Compound	Space group	Functional	Remark	Result
Ba3Cu2Al7	R-3m	r2SCAN	-	reflectance (450 nm) 56 %; reflectance (550 nm) 61 %; reflectance (633 nm) 61 %; reflectance (650 nm) 61 %
Rb2SrThSe4	P2/m	r2SCAN+rVV10 shifted to the HSE06 gap	-	refractive index at long wavelengths 2.18; electronic permittivity 4.77; refractive index at 589 nm 2.31; birefringence at long wavelengths 0.108; birefringence at 589 nm 0.140; Abbe number 12
Y3PtGa3Ge2	P-62m	r2SCAN	metallic, and in good metals electrons carry most of the heat	bulk over shear modulus 2.51; longitudinal sound speed 4.27 km/s; transverse sound speed 2.18 km/s; mean sound speed 2.44 km/s; Debye temperature 268 K; minimum lattice thermal conductivity 0.65 W/(m K)
Na6SeO6	R-3	HSE06	-	calculated least direct gap 3.17 eV; calculated band gap with spin-orbit coupling 3.05 eV
Ba2Ti3S8	C2/m	r2SCAN + spin-orbit coupling	-	valence spin splitting 0.00 meV; valence spin splitting coefficient α 0.00 eV Å; conduction spin splitting 0.00 meV; conduction spin splitting coefficient α 0.00 eV Å
NaTl2AsI6	R3	r2SCAN+rVV10	-	field gradient Vzz (Na) 0.24 ×10²¹ V/m²; field gradient's asymmetry (Na) 0.00; quadrupole coupling size (Na) 0.599 MHz; highest NQR line (Na) 0.300 MHz; field gradient Vzz (As) -0.50 ×10²¹ V/m²; field gradient's asymmetry (As) 0.00
CsKPtP2	Cmcm	r2SCAN+rVV10	-	electrons per atom (filled shells, Cs 5p) 6.0; band centre from the valence band top (filled shells, Cs 5p) -9.87 eV; electrons per atom (filled shells, K 3p) 6.0; band centre from the valence band top (filled shells, K 3p) -15.03 eV; electrons per atom (filled shells, Pt 5d) 9.0; band centre from the valence band top (filled shells, Pt 5d) -3.00 eV
KNaHfS3	C2/m	r2SCAN	-	cohesive energy with spin-orbit coupling 4.51 eV/atom